Within GGA-PBEsol, the (0001) surface of Ga3Bi (P63/mmc) (6.9 Å film) is found to have a surface energy of 0.5 J/m2. In4Se3S (Pm) was studied in PET-MAD-S 1.6+D3(BJ) (machine-learned potential) (remark: without LO-TO splitting), where its highest zone-center phonon equals 303 cm-1. The Hf_Sn defect in strontium orthostannate (Cmce) (1 in 4) was studied in r2SCAN+rVV10, where its substitution energy equals -5.6 eV. the Zr2PtGe (0 1 0) surface (P21/m) (7.8 Å film) was studied in DFT-LDA, where its density of states within about 0.2 eV of the Fermi level equals 0.747 states/eV per atom. Within r2SCAN+SOC, the (101) surface of Ta5VMo4 (P4/mmm) (9.4 Å film) is found to have a density of states within about 0.2 eV of the Fermi level of 0.924 states/eV per atom. KRb5Au2Br4 (C2/m) was studied in DD-r2SCANH, where its theoretical band gap equals 5.2 eV. Within r²SCAN, the Bi_In defect in IGZO (R3m) (1 in 4) is found to have a theoretical widest gap near the Fermi level of 1.569 eV and a theoretical gap between filled and empty levels of 1.569 eV. When undoped InGaZnO4 (R-3m) is measured, the band gap is 3.5 eV (single crystal). The Ga_B^{×} defect in Ga4BAs5 (R3m) (70-atom cell) was studied in r²SCAN, where its theoretical widest gap near the Fermi level equals 0.367 eV and its theoretical gap between filled and empty levels equals 0.367 eV. Within HSE, the Sr3CoC3N3 (0001) surface (P63/m) (5.3 Å film) is found to have a theoretical smallest direct gap of 0.983 eV. Within HSE, the Se_O defect in rutile tin dioxide (P42/mnm) (6.25% Se) is found to have a theoretical widest gap near the Fermi level of 1.543 eV and a theoretical gap between filled and empty levels of 1.543 eV. In experiments on SnO2 (P42/mnm), the band gap is 3.5 eV (n-type electrode). Within r²SCAN, CaMgSb (I4/mmm) is found to have a lattice constant a of 4.459 Å and a lattice constant c of 16.12 Å. A neutral Ir vacancy in Mg6Ir (Cmcm) (42-atom cell, Ir-rich) was studied in r²SCAN, where its formation energy equals 2.1 eV. Within DFT-LDA, the In_i^{×} defect in indium(I) sulfide (R-3m) (24-atom cell) is found to have a density of states within about 0.4 eV of the Fermi level of 0.318 states/eV per atom. CsClF (I4/mmm) was studied in HISS, where its electron effective mass equals 2.07 m_e. Within PET-OMat-S (machine-learned potential), Ga2Al2PSb2As (Pmm2) is found to have a formation energy of -0.3 eV/atom. Within r²SCAN, W substituting for Pt in Ti3Pt (Pm-3n) (1 in 8) is found to have a substitution energy of 3.2 eV. NaAg3Al2B2S8 (C2) was studied in r²SCAN (remark: doubtful: the cell and its end members may not have kept one structure), where its energy of mixing from Ag2AlBS4 and Na2AlBS4 in the I-4 structure equals 16.92 meV/atom. Within r2SCAN+D3(BJ), a nanosheet of Nb2Sn3S10 (C2/m) (2 layers) is found to have an electron affinity of 5.7 eV. Within r2SCAN+rVV10, the Mn_Mo defect in α-molybdenum trioxide (25% Mn) is found to have a net spin moment of the cell of 1 μB and a largest spin moment on one atom of 0.854 μB. the ZrPtGe (0 0 1) surface (Pnma) (11.5 Å film) was studied in r2SCAN+SOC, where its work function equals 4.0 eV. The Nb_Ge defect in rutile germanium dioxide (1 in 8) was studied in optB86b-vdW (remark: doubtful: it includes the strain energy of another functional's geometry), where its substitution energy equals -2.0 eV. Within GGA-PBEsol, the P_Si defect in Ge7Si (P21/m) (1 in 6) is found to have a theoretical gap between filled and empty levels of 0.000 eV. The Bi_Ti defect (6-fold site) in LiScTi2O6 (R3) (1 in 8) was studied in r²SCAN, where its substitution energy equals 7.9 eV. Within r2SCAN+SOC, a neutral Te vacancy (site 1 of 2) in Sc5Te2 (Cmcm) (28-atom cell, Sc-rich) (remark: doubtful: it includes the strain energy of another functional's geometry) is found to have a formation energy of 1.3 eV. IrNi3CuAl5 (P4mm) was studied in GGA-PBEsol, where its volume equals 12 Å³/atom. The (10-10) surface of CoCuSn6 (R-3) (5.3 Å film) was studied in GGA-PBEsol, where its density of states within about 0.2 eV of the Fermi level equals 0.746 states/eV per atom. Pb3P2Se6 (P-3) was studied in TM, where its electron effective mass equals 0.38 m_e. The Vac_O^{×} defect (site 3 of 7) in rubidium hexatitanate (C2/m) (42-atom cell, from the pure elements) was studied in r2SCAN+D3(BJ), where its formation energy equals 6.1 eV. Within r2SCAN+SOC, the ZrAu2Ga (1 1 0) surface (Fm-3m) (9.3 Å film) is found to have a surface energy of 1.1 J/m2. The (100) surface of Si2C (I-4m2) (9.7 Å film) was studied in HSE, where its density of states within about 0.2 eV of the Fermi level equals 0.109 states/eV per atom. Within r2SCAN+SOC, the Vac_Pt^{×} defect in La2RhPtZn4 (Amm2) (32-atom cell, from the pure elements) (remark: doubtful: it includes the strain energy of another functional's geometry) is found to have a formation energy of 2.1 eV. The (100) surface of Cu2SnS3 (Cmc21) (11.4 Å film) was studied in r²SCAN, where its electron affinity equals 4.5 eV.